Computed values

- Al2Ga3P4Sb (010) [Imm2], slab thickness = 7.9 Å: HISS calculated band gap 1.38 eV
- AlInO3, slab model of the (100) surface, film thickness ~10 Å, plane indexed on the ordered lattice, Se replacing the outermost O atoms: HISS calculated band gap 2.52 eV